DFT results

DFT (PBEsol) run on rhombohedral InNiF6 (R-3), ferromagnetic (10-11) planes stacked antiferromagnetically finished: crystal density = 4.757 g/cm^3, average nearest-neighbor distance ⟨dNN⟩ = 1.890 angstrom
r2SCAN meta-GGA run on Sr2AuIn (Amm2) finished: crystal density = 6.178 g/cm^3, average nearest-neighbor distance ⟨dNN⟩ = 3.124 angstrom, lattice parameter along the a axis = 4.880 angstrom, lattice constant b = 4.500 angstrom, lattice parameter c = 11.92 angstrom, In-site bond length averaged over the 2 nearest neighbours = 2.894 angstrom
r2SCAN meta-GGA run on cubic ZrPdAgTl (F-43m) finished: crystal density = 11.20 g/cm^3, average nearest-neighbor distance ⟨dNN⟩ = 2.906 angstrom, lattice parameter along the a axis = 6.711 angstrom, Ag-site bond length averaged over the 8 nearest neighbours = 2.906 angstrom
r²SCAN+D3(BJ) run on cubic HBr (Fm-3m) finished: crystal density = 4.741 g/cm^3, average nearest-neighbor distance ⟨dNN⟩ = 2.420 angstrom, lattice parameter along the a axis = 4.840 angstrom, minimum nearest-neighbour distance for H = 2.420 angstrom [expt.: HBr (cubic, Fm-3m): density 2.78 g/cm³ (100 K)]
r²SCAN+rVV10 run on Ga4BN4As (R3m) finished: crystal density = 5.567 g/cm^3, average nearest-neighbor distance ⟨dNN⟩ = 1.899 angstrom, lattice parameter along the a axis = 3.008 angstrom, lattice parameter c = 48.03 angstrom, average Ga-site bond length (first coordination sphere) = 1.904 angstrom
HSE06 hybrid DFT run on La2Sc3LuO9 (P3m1) finished: crystal density = 6.177 g/cm^3, average nearest-neighbor distance ⟨dNN⟩ = 2.215 angstrom, lattice parameter along the a axis = 3.623 angstrom, lattice parameter c = 17.30 angstrom, average Sc-site bond length (first coordination sphere) = 2.251 angstrom
r2SCAN meta-GGA run on tetragonal Ti2RuNi2Si5 (I4mm), I4mm configuration, 69% heteroatomic pairs finished: crystal density = 5.946 g/cm^3, average nearest-neighbor distance ⟨dNN⟩ = 2.456 angstrom, lattice parameter along the a axis = 3.831 angstrom, lattice parameter c = 34.60 angstrom
r2SCAN meta-GGA run on monoclinic HfSi6CGe6 (Cm) finished: crystal density = 4.839 g/cm^3, average nearest-neighbor distance ⟨dNN⟩ = 2.275 angstrom, lattice parameter along the a axis = 16.41 angstrom, lattice constant b = 3.842 angstrom, lattice parameter c = 9.609 angstrom, conventional unit cell angle β = 115.8 degrees